{"formula": "Zr2AsSe6", "sg": "C2/m", "xc": "r²SCAN+rVV10", "interband contribution to ε_2 at 0.5 eV": 11, "interband contribution to ε_2 at 0.75 eV": 8.1, "interband contribution to ε_2 at 1 eV": 4.5, "interband contribution to ε_2 at 1.25 eV": 2.9, "interband contribution to ε_2 at 1.5 eV": 8.7, "interband contribution to ε_2 at 2 eV": 7.9}
{"formula": "ZnNb2Ti", "sg": "P4/mmm, no. 123", "xc": "r2SCAN", "DOS at the Fermi level [per eV per atom]": 0.84}
{"formula": "SnNi5Mn2", "sg": "Pbam, no. 55", "xc": "r2SCAN", "electric field gradient (EFG) V_zz at manganese nuclei [×10²¹ V/m²]": -1.46, "quadrupole asymmetry parameter for manganese": 0.17, "Mn quadrupolar coupling magnitude [MHz]": 11.7, "highest-frequency Mn NQR line [MHz]": 3.49, "electric field gradient (EFG) V_zz at tin nuclei [×10²¹ V/m²]": -1.69, "quadrupole asymmetry parameter for tin": 0.32}
{"formula": "RbCaYCl6", "sg": "P-31c", "xc": "r²SCAN+rVV10", "electron effective mass m* [m_0]": 7.20}
{"formula": "Pb4As2S6ICl", "sg": "Pmn21", "xc": "r²SCAN+rVV10", "per-atom electron population of the occupied S(3p) states": 4.5, "sulfur 3p band centre (filled states only, valence band top at zero) [eV]": -2.30, "per-atom electron population of the occupied I(5p) states": 5.3, "iodine 5p band centre (filled states only, valence band top at zero) [eV]": -1.79, "per-atom electron population of the occupied Cl(3p) states": 5.5, "chlorine 3p band centre (filled states only, valence band top at zero) [eV]": -2.49}
{"formula": "Au3Mg2Sc", "sg": "P4/mmm, no. 123", "xc": "r2SCAN", "reflectivity at 450 nm [%]": 57, "reflectivity at 550 nm [%]": 67, "reflectivity at 633 nm [%]": 70, "reflectivity at 650 nm [%]": 70}
{"formula": "C4H13Cl2N5O2", "sg": "C2/c, no. 15", "xc": "r²SCAN+rVV10", "Pugh ratio (K/G)": 3.22, "longitudinal wave velocity [km s⁻¹]": 3.95, "S-wave velocity V_S [km s⁻¹]": 1.85, "average speed of sound [km s⁻¹]": 2.08, "Debye temperature [K]": 291, "minimum lattice thermal conductivity [W m-1 K-1]": 0.94}
{"formula": "MnBaF4", "sg": "I41/amd, no. 141", "xc": "r²SCAN+U", "avg. spin mag. moment per Mn (own + induced) [Bohr magnetons]": 5}
{"formula": "In3Rh2NiZr2Hf", "sg": "Amm2, no. 38", "xc": "r2SCAN", "average volume per atom [Å3/atom]": 18.3}
{"formula": "CuSrBaGe2Si", "sg": "Fmmm, no. 69", "xc": "r2SCAN", "ΔH_f [eV/atom]": -0.58}
{"formula": "Ag2La3Si4", "sg": "C2/m, no. 12", "xc": "r2SCAN", "avg. Bader charge (La) [e]": 1.53, "avg. Bader charge (Ag) [e]": -0.73, "avg. Bader charge (Si) [e]": -0.78}
{"formula": "InSCl", "sg": "P21/c, no. 14", "xc": "r²SCAN+rVV10", "incompressibility [GPa]": 27}
{"formula": "Cu4AuAl", "sg": "C2/m", "xc": "r2SCAN", "unscreened intraband plasma energy [eV]": 8.20, "minimum Drude plasma frequency over polarization directions [eV]": 8.14, "quasi-static Q_LSPR (−ε_1/ε_2) at 633 nm": 2.8, "opaque-surface solar absorptance α_sol [%]": 21, "visible light transmittance of a 10 nm film [%]": 48, "width of the photon-energy range with hyperbolic dispersion [eV]": 0.00}
{"formula": "In2BiSrO6", "sg": "R3, no. 146", "xc": "r2SCAN", "net spin moment [μ_B/atom]": 0.00}
{"formula": "In4ZnIr2", "sg": "R-3m, no. 166", "xc": "r2SCAN", "abs. cross section per particle volume (small sphere in water, 400–700 nm) [μm²/μm³]": 20, "abs. cross section per particle volume (small sphere in water, 700–1350 nm) [μm²/μm³]": 6.0}
{"formula": "La2AgAu4Ga3", "sg": "P-4m2", "xc": "r2SCAN", "electric field gradient (EFG) V_zz at lanthanum nuclei [×10²¹ V/m²]": -4.37, "quadrupole asymmetry parameter for lanthanum": 0.46, "La quadrupolar coupling magnitude [MHz]": 21.8, "highest-frequency La NQR line [MHz]": 4.56, "electric field gradient (EFG) V_zz at silver nuclei [×10²¹ V/m²]": 7.75, "quadrupole asymmetry parameter for silver": 0.00}
{"formula": "Na2In3GaBr6", "sg": "C2/m", "xc": "r²SCAN+rVV10", "Ga quadrupolar coupling magnitude [MHz]": 7.21, "highest-frequency Ga NQR line [MHz]": 3.61}
{"formula": "MoRb2CsF6", "sg": "P21/c, no. 14", "xc": "r²SCAN+U", "valence band edge splitting ΔE_v between spin channels [eV]": 3.07, "E_CBM(opposite spin) − E_CBM [eV]": 0.15}
{"formula": "Hf4SbAsP2", "sg": "P-6m2, no. 187", "xc": "r2SCAN", "bandgap calculated with spin–orbit coupling (SOC) [eV]": 0.00}
{"formula": "Sr2CaSe3", "sg": "Immm", "xc": "r²SCAN+rVV10 shifted to the HSE06 gap", "direct optical absorption onset E_onset at 1 μm⁻¹ [eV]": 3.71, "calculated absorption threshold measured from the band-gap energy [eV]": 0.69, "direct optical absorption onset E_onset at 10 μm⁻¹ [eV]": 3.86, "direct-transition absorption coefficient α(589 nm) [per μm]": 0.00, "photovoltaic efficiency limit of a 0.5 μm film from direct optical transitions [%]": 0.4}
{"formula": "Y2InSn", "sg": "P4/mmm", "xc": "r2SCAN", "bare plasma frequency ω_pl [eV]": 3.91, "RMS Fermi velocity [×10⁵ m/s]": 4.96, "figure of merit ρ_0λ [×10⁻¹⁶ Ω m²]": 17.6, "ħω_p,min [eV]": 3.91, "maximum plasma frequency [eV]": 3.92, "resistivity scaling figure of merit ρλ for the best axis [×10⁻¹⁶ Ω m²]": 17.5}
{"formula": "Cd2Ge3O8", "sg": "C2/m, no. 12", "xc": "r2SCAN", "per-atom electron population of the occupied Cd(4d) states": 9.9, "cadmium 4d band centre (filled states only, valence band top at zero) [eV]": -6.13, "per-atom electron population of the occupied Ge(4s) states": 0.6, "germanium 4s band centre (filled states only, valence band top at zero) [eV]": -7.54, "per-atom electron population of the occupied Ge(4p) states": 0.9, "germanium 4p band centre (filled states only, valence band top at zero) [eV]": -4.44}
{"formula": "Ti2Rh3Zn", "sg": "P4/mmm", "xc": "r2SCAN", "bare plasma frequency ω_pl [eV]": 3.40, "RMS Fermi velocity [×10⁵ m/s]": 3.29, "figure of merit ρ_0λ [×10⁻¹⁶ Ω m²]": 14.9, "ħω_p,min [eV]": 1.61, "maximum plasma frequency [eV]": 4.01, "resistivity scaling figure of merit ρλ for the best axis [×10⁻¹⁶ Ω m²]": 10.7}
{"formula": "Sr6PoSe5", "sg": "C2/m, no. 12", "xc": "r²SCAN+rVV10", "ΔH_f [eV/atom]": -2.26}
{"formula": "Sn5S6", "sg": "C2/m, no. 12", "xc": "r²SCAN+rVV10", "C11 [GPa]": 64.9, "C12 [GPa]": 32.8, "C13 [GPa]": 27.6, "C22 [GPa]": 77.0, "C23 [GPa]": 37.0, "C33 [GPa]": 61.1}
{"formula": "CaAg5SbO6", "sg": "P-31c", "xc": "r2SCAN", "dE_g/dP [meV/GPa]": 15.9, "calculated dE_g/d ln V [eV]": -1.76, "calculated direct-gap volume deformation potential a_V [eV]": -1.76, "bulk modulus of elasticity [GPa]": 111}
{"formula": "Ga9ZnY2", "sg": "P4/mmm, no. 123", "xc": "r2SCAN", "reflectivity at 450 nm [%]": 79, "reflectivity at 550 nm [%]": 77, "reflectivity at 633 nm [%]": 76, "reflectivity at 650 nm [%]": 76}
{"formula": "AlZnIrCo", "sg": "F-43m, no. 216", "xc": "r2SCAN", "bandgap calculated with spin–orbit coupling (SOC) [eV]": 0.00}
{"formula": "Al4CuNi2Co", "sg": "R-3m, no. 166", "xc": "r2SCAN", "C11 [GPa]": 316, "C12 [GPa]": 99.0, "C13 [GPa]": 73.3, "C33 [GPa]": 344, "C44 [GPa]": 82.1, "C14 [GPa]": -38.8}
{"formula": "Ir2NbTaY", "sg": "I-4m2, no. 119", "xc": "r2SCAN", "shortest Nb–Ir distance [Å]": 2.57, "shortest Ta–Ir distance [Å]": 2.57, "shortest Y–Ir distance [Å]": 3.38}
{"formula": "Ta2Rb3NCl10", "sg": "I4/mmm, no. 139", "xc": "r²SCAN+rVV10", "density of states effective mass for electrons [m_0]": 2.5, "300 K effective density of conduction-band states N_C [cm^-3]": 1e+20, "energy separation between the two lowest conduction bands [eV]": 0.01, "hole effective mass m_h* [m_0]": 3.3, "m*_DOS,h [m_0]": 9.4, "valence-band effective DOS at 300 K [cm^-3]": 7.2e+20}
{"formula": "BaSr2AlO", "sg": "P4/mmm", "xc": "r²SCAN+rVV10", "per-atom electron population of the occupied Ba(5p) states": 5.9, "barycentre of the filled part of the Ba 5p band referenced to the Fermi energy [eV]": -13.68, "per-atom electron population of the occupied Al(3p) states": 3.3, "barycentre of the filled part of the Al 3p band referenced to the Fermi energy [eV]": -0.72, "per-atom electron population of the occupied O(2p) states": 5.4, "barycentre of the filled part of the O 2p band referenced to the Fermi energy [eV]": -3.94}